{"compound": "LaCoSi2", "space_group": "Cmcm", "method": "PBEsol+DMFT", "largest persistent d-electron local moment in the paramagnet [μB]": 0.121, "highest instantaneous on-site magnetic moment of the d electrons [μB]": 1.365, "mass enhancement m*/m": 1.205}
{"compound": "Ba3MnSb2O6", "space_group": "P-3m1", "system": "external pressure of 9 GPa", "method": "PBEsol+DMFT", "largest persistent d-electron local moment in the paramagnet [μB]": 4.682, "highest instantaneous on-site magnetic moment of the d electrons [μB]": 4.717}
{"compound": "K2FeSe2O6", "space_group": "R-3m", "method": "PBEsol+DMFT", "largest persistent d-electron local moment in the paramagnet [μB]": 3.858, "highest instantaneous on-site magnetic moment of the d electrons [μB]": 3.879}
{"compound": "AgCuCl6", "space_group": "P312", "method": "PBEsol+DMFT", "largest persistent d-electron local moment in the paramagnet [μB]": 0.000, "highest instantaneous on-site magnetic moment of the d electrons [μB]": 0.292}
{"compound": "V7Cr", "space_group": "I4/mmm", "method": "PBEsol+DMFT", "largest persistent d-electron local moment in the paramagnet [μB]": 0.337, "highest instantaneous on-site magnetic moment of the d electrons [μB]": 2.011, "mass enhancement m*/m": 1.329}
{"compound": "Ru2Co3Ag3", "space_group": "Pmm2", "method": "PBEsol+DMFT", "largest persistent d-electron local moment in the paramagnet [μB]": 1.077, "highest instantaneous on-site magnetic moment of the d electrons [μB]": 1.733, "mass enhancement m*/m": 2.308}
{"compound": "ZrTi5AlAs2", "space_group": "Amm2", "method": "PBEsol+DMFT", "largest persistent d-electron local moment in the paramagnet [μB]": 0.136, "highest instantaneous on-site magnetic moment of the d electrons [μB]": 1.664, "mass enhancement m*/m": 1.200}
{"compound": "Y2Mn3CoSn4", "space_group": "P-4m2", "method": "PBEsol+DMFT", "largest persistent d-electron local moment in the paramagnet [μB]": 3.611, "highest instantaneous on-site magnetic moment of the d electrons [μB]": 3.738}
{"compound": "V3NP", "space_group": "I4/mcm", "method": "PBEsol+DMFT", "largest persistent d-electron local moment in the paramagnet [μB]": 0.546, "highest instantaneous on-site magnetic moment of the d electrons [μB]": 1.931, "mass enhancement m*/m": 1.440}
{"compound": "Sr3Ta2TiO9", "space_group": "P-3m1", "system": "-1.6% uniaxial strain along [11-20]", "method": "PBEsol+DMFT", "largest persistent d-electron local moment in the paramagnet [μB]": 0.256, "highest instantaneous on-site magnetic moment of the d electrons [μB]": 1.344, "mass enhancement m*/m": 1.221}
{"compound": "ScFeCo", "space_group": "Imma", "method": "PBEsol+DMFT", "largest persistent d-electron local moment in the paramagnet [μB]": 1.331, "highest instantaneous on-site magnetic moment of the d electrons [μB]": 2.147, "mass enhancement m*/m": 2.448}
{"compound": "Rh3PtCu4", "space_group": "P2/m", "system": "external pressure of 12 GPa", "method": "PBEsol+DMFT", "largest persistent d-electron local moment in the paramagnet [μB]": 0.183, "highest instantaneous on-site magnetic moment of the d electrons [μB]": 1.264, "mass enhancement m*/m": 1.153}
{"compound": "ZrTiSe2H2Br2", "space_group": "R3m", "system": "(0001) biaxial strain, ε = -2.25%", "method": "PBEsol+DMFT", "largest persistent d-electron local moment in the paramagnet [μB]": 0.028, "highest instantaneous on-site magnetic moment of the d electrons [μB]": 1.515}
{"compound": "Ni3Ag2Cu2", "space_group": "I4mm", "method": "PBEsol+DMFT", "largest persistent d-electron local moment in the paramagnet [μB]": 0.342, "highest instantaneous on-site magnetic moment of the d electrons [μB]": 1.011, "mass enhancement m*/m": 2.209}
{"compound": "Re4Fe2CoNi3", "space_group": "P4mm", "method": "PBEsol+DMFT", "largest persistent d-electron local moment in the paramagnet [μB]": 1.738, "highest instantaneous on-site magnetic moment of the d electrons [μB]": 2.236}
{"compound": "Ru3IrCo3", "space_group": "R3m", "method": "PBEsol+DMFT", "largest persistent d-electron local moment in the paramagnet [μB]": 0.672, "highest instantaneous on-site magnetic moment of the d electrons [μB]": 1.617, "mass enhancement m*/m": 1.705}
{"compound": "TiAlSe3", "space_group": "Pnma", "method": "PBEsol+DMFT", "largest persistent d-electron local moment in the paramagnet [μB]": 0.863, "highest instantaneous on-site magnetic moment of the d electrons [μB]": 1.579, "mass enhancement m*/m": 2.251}
{"compound": "PdSe2", "space_group": "C2/m", "method": "PBEsol+DMFT", "largest persistent d-electron local moment in the paramagnet [μB]": 0.042, "highest instantaneous on-site magnetic moment of the d electrons [μB]": 0.946, "mass enhancement m*/m": 1.034}
{"compound": "MoWS3Se", "space_group": "R3m", "method": "PBEsol+DMFT", "largest persistent d-electron local moment in the paramagnet [μB]": 0.000, "highest instantaneous on-site magnetic moment of the d electrons [μB]": 1.739}
{"compound": "MoCrSb4", "space_group": "Cm", "system": "(001) biaxial strain, ε = +2.4%", "method": "PBEsol+DMFT", "largest persistent d-electron local moment in the paramagnet [μB]": 2.891, "highest instantaneous on-site magnetic moment of the d electrons [μB]": 3.304}
{"compound": "CuSO4", "space_group": "I-4", "method": "PBEsol+DMFT", "largest persistent d-electron local moment in the paramagnet [μB]": 0.954, "highest instantaneous on-site magnetic moment of the d electrons [μB]": 0.982}
{"compound": "RuCo2NiGe2", "space_group": "P3m1", "system": "fixed RuCo2NiSi2 cell", "method": "PBEsol+DMFT", "largest persistent d-electron local moment in the paramagnet [μB]": 0.242, "highest instantaneous on-site magnetic moment of the d electrons [μB]": 1.407, "mass enhancement m*/m": 1.548}
{"compound": "CoAl3", "space_group": "P63/mmc", "method": "PBEsol+DMFT", "largest persistent d-electron local moment in the paramagnet [μB]": 0.057, "highest instantaneous on-site magnetic moment of the d electrons [μB]": 1.310, "mass enhancement m*/m": 1.115}
{"compound": "Fe2AgIn3", "space_group": "P4/mmm", "method": "PBEsol+DMFT", "largest persistent d-electron local moment in the paramagnet [μB]": 1.578, "highest instantaneous on-site magnetic moment of the d electrons [μB]": 2.176, "mass enhancement m*/m": 3.346}
{"compound": "CoMgIn3", "space_group": "Pm-3m", "method": "PBEsol+DMFT", "largest persistent d-electron local moment in the paramagnet [μB]": 0.136, "highest instantaneous on-site magnetic moment of the d electrons [μB]": 1.332, "mass enhancement m*/m": 1.198}
{"compound": "AlWTiHf2N5", "space_group": "Imm2", "system": "[010] axis strained uniaxially by -2%", "method": "PBEsol+DMFT", "largest persistent d-electron local moment in the paramagnet [μB]": 0.179, "highest instantaneous on-site magnetic moment of the d electrons [μB]": 1.443, "mass enhancement m*/m": 1.130}
{"compound": "Ag2CoSiTe4", "space_group": "I-42m", "system": "(001) biaxial strain, ε∥ = +2.4%, ε⊥ = 0", "method": "PBEsol+DMFT", "largest persistent d-electron local moment in the paramagnet [μB]": 1.947, "highest instantaneous on-site magnetic moment of the d electrons [μB]": 2.031}
{"compound": "MnFeZrGe2", "space_group": "I-4m2", "system": "at 6 GPa", "method": "PBEsol+DMFT", "largest persistent d-electron local moment in the paramagnet [μB]": 2.470, "highest instantaneous on-site magnetic moment of the d electrons [μB]": 2.876}
{"compound": "NaRuFeP2", "space_group": "C2", "method": "PBEsol+DMFT", "largest persistent d-electron local moment in the paramagnet [μB]": 0.318, "highest instantaneous on-site magnetic moment of the d electrons [μB]": 1.716, "mass enhancement m*/m": 1.292}
{"compound": "TaCo4Si5", "space_group": "P4/mmm", "method": "PBEsol+DMFT", "largest persistent d-electron local moment in the paramagnet [μB]": 0.199, "highest instantaneous on-site magnetic moment of the d electrons [μB]": 1.312, "mass enhancement m*/m": 1.263}
{"compound": "SrPdAuAsSb", "space_group": "P4/nmm", "method": "PBEsol+DMFT", "largest persistent d-electron local moment in the paramagnet [μB]": 0.010, "highest instantaneous on-site magnetic moment of the d electrons [μB]": 0.653, "mass enhancement m*/m": 1.010}
{"compound": "Mg3MoN4", "space_group": "Pmn2_1", "system": "(010) biaxial strain, ε∥ = +1.5%, ε⊥ = 0", "method": "PBEsol+DMFT", "largest persistent d-electron local moment in the paramagnet [μB]": 0.013, "highest instantaneous on-site magnetic moment of the d electrons [μB]": 1.653}